Calculated properties

the gas-phase oxidative addition Pt(CH3)2(cod) + GeH4 → PtH(GeH3)(CH3)2(cod), cod: 1,5-cyclooctadiene | transition-state theory with Eckart tunneling on PBE0-D3(BJ)//ωB97X-D3(BJ) (remark: the same calculation in ωB97M-V missed its lab check on rates; may be far slower at low pressure) | log10 of the rate constant in cm³ molecule⁻¹ s⁻¹ (100 °C, high-pressure limit): -22.6 | log10 of the rate constant in cm³ molecule⁻¹ s⁻¹ (200 °C, high-pressure limit): -20.8 | log10 of the rate constant in cm³ molecule⁻¹ s⁻¹ (300 °C, high-pressure limit): -19.7 | log10 of the rate constant in cm³ molecule⁻¹ s⁻¹ (400 °C, high-pressure limit): -18.8
gas-phase protolysis MnCp2 + HI → MnCpI + CpH | transition-state theory with Eckart tunneling on PBE0-D3(BJ)//ωB97X-D3(BJ) (remark: the same calculation in ωB97M-V missed its lab check on rates; a ground state's spin is unsure) | log10 of the rate constant in cm³ molecule⁻¹ s⁻¹ (100 °C, high-pressure limit): -14.0 | log10 of the rate constant in cm³ molecule⁻¹ s⁻¹ (200 °C, high-pressure limit): -13.8 | log10 of the rate constant in cm³ molecule⁻¹ s⁻¹ (300 °C, high-pressure limit): -13.6 | log10 of the rate constant in cm³ molecule⁻¹ s⁻¹ (400 °C, high-pressure limit): -13.5
gas-phase MoO2Br2 + CH3C(O)OH ⟶ MoO2(CH3C(O)O)Br + HBr | transition-state theory with Eckart tunneling on PW6B95-D3(BJ)//ωB97X-D3(BJ) (remark: the same calculation in ωB97M-V missed its lab check on rates) | log10 of the rate constant in cm³ molecule⁻¹ s⁻¹ (100 °C, high-pressure limit): -20.1 | log10 of the rate constant in cm³ molecule⁻¹ s⁻¹ (200 °C, high-pressure limit): -19.1 | log10 of the rate constant in cm³ molecule⁻¹ s⁻¹ (300 °C, high-pressure limit): -18.3 | log10 of the rate constant in cm³ molecule⁻¹ s⁻¹ (400 °C, high-pressure limit): -17.8
the gas-phase abstraction B(CH3)3 + Cl → B(CH2)(CH3)2 + HCl | transition-state theory with Eckart tunneling on PBE0-D3(BJ)//ωB97X-D3(BJ) (remark: a lower saddle may exist; overstated, as the saddle lies below the reactants) | log10 of the rate constant in cm³ molecule⁻¹ s⁻¹ (100 °C, high-pressure limit): -9.3 | log10 of the rate constant in cm³ molecule⁻¹ s⁻¹ (200 °C, high-pressure limit): -9.3 | log10 of the rate constant in cm³ molecule⁻¹ s⁻¹ (300 °C, high-pressure limit): -9.3 | log10 of the rate constant in cm³ molecule⁻¹ s⁻¹ (400 °C, high-pressure limit): -9.3
oxidative addition Mo(CH2CHCHCH2)2(g) + CH4(g) → MoH(CH2CHCHCH2)2(CH3)(g) | transition-state theory with Eckart tunneling on ωB97M-V//ωB97X-D3(BJ) (remark: this method missed its lab check on rates; one step's saddle wasn't found in DFT; needs a change of spin, so may be far slower; another path, which needs no crossing of spins, may set the rate; may be far slower at low pressure) | log10 of the rate constant in cm³ molecule⁻¹ s⁻¹ (100 °C, singlet path, high-pressure limit): -16.8 | log10 of the rate constant in cm³ molecule⁻¹ s⁻¹ (200 °C, singlet path, high-pressure limit): -16.3 | log10 of the rate constant in cm³ molecule⁻¹ s⁻¹ (300 °C, singlet path, high-pressure limit): -15.9 | log10 of the rate constant in cm³ molecule⁻¹ s⁻¹ (400 °C, singlet path, high-pressure limit): -15.5
gas-phase reaction InHF2 + H2 → InH2F + HF | transition-state theory with Eckart tunneling on r2SCAN-D4//ωB97X-D3(BJ) (remark: the same calculation in ωB97M-V missed its lab check on rates) | log10 of the rate constant in cm³ molecule⁻¹ s⁻¹ (100 °C, high-pressure limit): -21.2 | log10 of the rate constant in cm³ molecule⁻¹ s⁻¹ (200 °C, high-pressure limit): -19.2 | log10 of the rate constant in cm³ molecule⁻¹ s⁻¹ (300 °C, high-pressure limit): -17.8 | log10 of the rate constant in cm³ molecule⁻¹ s⁻¹ (400 °C, high-pressure limit): -16.9
metathesis reaction SnH3(CH3) + BH3 → SnH4 + BH2CH3 in the gas phase | transition-state theory with Eckart tunneling on r2SCAN-D4//ωB97X-D3(BJ) (remark: not checked against measurements) | log10 of the rate constant in cm³ molecule⁻¹ s⁻¹ (100 °C, high-pressure limit): -17.2 | log10 of the rate constant in cm³ molecule⁻¹ s⁻¹ (200 °C, high-pressure limit): -16.3 | log10 of the rate constant in cm³ molecule⁻¹ s⁻¹ (300 °C, high-pressure limit): -15.7 | log10 of the rate constant in cm³ molecule⁻¹ s⁻¹ (400 °C, high-pressure limit): -15.3
gas-phase protolysis Pt(MeCp)(CH3)3 + CH3C(O)OH → Pt(CH3C(O)O)(CH3)3 + MeCpH, MeCpH: 1-methylcyclopentadiene | transition-state theory with Eckart tunneling on ωB97M-V//ωB97X-D3(BJ) (remark: this method missed its lab check on rates; part of the path wasn't followed, so the barrier may be higher) | log10 of the rate constant in cm³ molecule⁻¹ s⁻¹ (100 °C, high-pressure limit): -25.9 | log10 of the rate constant in cm³ molecule⁻¹ s⁻¹ (200 °C, high-pressure limit): -23.8 | log10 of the rate constant in cm³ molecule⁻¹ s⁻¹ (300 °C, high-pressure limit): -22.4 | log10 of the rate constant in cm³ molecule⁻¹ s⁻¹ (400 °C, high-pressure limit): -21.3
the gas-phase protolysis Ta(CH3)3Cl2 + N2H4 → Ta(NH2NH)(CH3)2Cl2 + CH4 | transition-state theory with Eckart tunneling on CCSD(T)//ωB97X-D3(BJ) (remark: the same calculation in ωB97M-V missed its lab check on rates; its basis overbinds saddles with such heavy atoms, so the barrier is probably too low) | log10 of the rate constant in cm³ molecule⁻¹ s⁻¹ (100 °C, high-pressure limit): -17.6 | log10 of the rate constant in cm³ molecule⁻¹ s⁻¹ (200 °C, high-pressure limit): -17.3 | log10 of the rate constant in cm³ molecule⁻¹ s⁻¹ (300 °C, high-pressure limit): -16.9 | log10 of the rate constant in cm³ molecule⁻¹ s⁻¹ (400 °C, high-pressure limit): -16.7
metathesis reaction MoO2(CH3)Cl + Al(CH3)3 → MoO2(CH3)2 + Al(CH3)2Cl in the gas phase | transition-state theory with Eckart tunneling on ωB97M-V//ωB97X-D3(BJ) (remark: not checked against measurements; part of the path wasn't followed, so the barrier may be higher; overstated, as the saddle lies below the reactants) | log10 of the rate constant in cm³ molecule⁻¹ s⁻¹ (100 °C, high-pressure limit): -9.7 | log10 of the rate constant in cm³ molecule⁻¹ s⁻¹ (200 °C, high-pressure limit): -10.5 | log10 of the rate constant in cm³ molecule⁻¹ s⁻¹ (300 °C, high-pressure limit): -11.3 | log10 of the rate constant in cm³ molecule⁻¹ s⁻¹ (400 °C, high-pressure limit): -11.8
gas-phase reaction Hf(MeCp)2(CH3)2 + Si(OH)2(OSiH3)2 → Hf(OSi(OH)(OSiH3)2)(MeCp)2(CH3) + CH4, second reactant: a molecular model of a geminal silanol; surface modeled: silica | transition-state theory with Eckart tunneling on r2SCAN-D4//ωB97X-D3(BJ) (remark: not checked against measurements; overstated, as the saddle lies below the reactants) | log10 of the rate constant in cm³ molecule⁻¹ s⁻¹ (100 °C, high-pressure limit): -17.9 | log10 of the rate constant in cm³ molecule⁻¹ s⁻¹ (200 °C, high-pressure limit): -18.0 | log10 of the rate constant in cm³ molecule⁻¹ s⁻¹ (300 °C, high-pressure limit): -18.1 | log10 of the rate constant in cm³ molecule⁻¹ s⁻¹ (400 °C, high-pressure limit): -18.1
the gas-phase protolysis W(OH)3Cl3 + H2O → W(OH)4Cl2 + HCl | transition-state theory with Eckart tunneling on PBE0-D3(BJ)//ωB97X-D3(BJ) (remark: the same calculation in ωB97M-V missed its lab check on rates; a lower saddle may exist) | log10 of the rate constant in cm³ molecule⁻¹ s⁻¹ (100 °C, high-pressure limit): -22.0 | log10 of the rate constant in cm³ molecule⁻¹ s⁻¹ (200 °C, high-pressure limit): -20.4 | log10 of the rate constant in cm³ molecule⁻¹ s⁻¹ (300 °C, high-pressure limit): -19.3 | log10 of the rate constant in cm³ molecule⁻¹ s⁻¹ (400 °C, high-pressure limit): -18.5